Calculated properties

DFT (r2SCAN) run on Be7BP3 (No. 160) finished: density = 2.26 g/cm³, cohesive energy = 4.08 eV/atom
r2SCAN+rVV10 run on BiRh3S6 (No. 176) finished: density = 6.43 g/cm³, energy above competing phases = 213 meV/atom, cohesive energy = 4.23 eV/atom
DFT (r2SCAN) run on Co6GaGe (No. 187) finished: density = 9.03 g/cm³, energy above competing phases = 95 meV/atom, cohesive energy = 4.36 eV/atom, states at Fermi level = 0.73 per eV per atom
r2SCAN+rVV10 run on (O2)Al2F8 (No. 71) finished: density = 3.19 g/cm³, energy above competing phases = 128 meV/atom, cohesive energy = 4.21 eV/atom
DFT (r2SCAN) run on Ir2Si3 (No. 31) finished: density = 10.53 g/cm³, energy above competing phases = 114 meV/atom, cohesive energy = 6.22 eV/atom, states at Fermi level = 0.25 per eV per atom
r2SCAN+U+rVV10 run on Zn2MnSnO6 (No. 74) finished: density = 5.88 g/cm³, energy above competing phases = 54 meV/atom
r2SCAN+rVV10 run on Rh2WO7 (No. 14) finished: density = 7.40 g/cm³, energy above competing phases = 79 meV/atom, cohesive energy = 5.45 eV/atom, states at Fermi level = 0.17 per eV per atom
r2SCAN+rVV10 run on SnSb2Se3S (No. 11) finished: density = 5.53 g/cm³, energy above competing phases = 12 meV/atom, cohesive energy = 3.24 eV/atom
DFT (r2SCAN) run on MgZrCu4 (No. 216) finished: density = 7.15 g/cm³, energy above competing phases = 7 meV/atom, cohesive energy = 3.99 eV/atom, states at Fermi level = 0.34 per eV per atom
DFT (r2SCAN) run on Er2Al3N5 (No. 29) finished: density = 6.63 g/cm³, energy above competing phases = 64 meV/atom
DFT (r2SCAN) run on ZnTaN2 (P3m1) finished: density = 9.17 g/cm³, energy above competing phases = 65 meV/atom, cohesive energy = 5.58 eV/atom, states at Fermi level = 0.06 per eV per atom
r2SCAN+U+rVV10 run on PbTiO2 (C2/m) finished: density = 7.28 g/cm³, energy above competing phases = 43 meV/atom